DFT results

r2SCAN gives Ag on Hf's site in monoclinic HfO2 in P21/c (net spin 1 μB at charge 0 and 0 μB at charge -1) (remark: one charge is never the lowest (negative U); the host also self-traps holes; from an extrapolated curve; such barriers missed their lab check, and real ones can be far lower) a classical capture barrier from the configuration-coordinate curves (hole capture at charge -1) of 0.08 eV and a Marcus capture barrier (hole capture at charge -1) of 0.11 eV.